Calculated properties

AlTi3C4 in Pm-3m, no. 221, Lu as a dilute alloying solute; r2SCAN; solution enthalpy ΔH_sol of lutetium -1.44 eV; dissolution energy of lutetium at saturation 0.71 eV; volume change per Lu solute atom 8.2 Å^3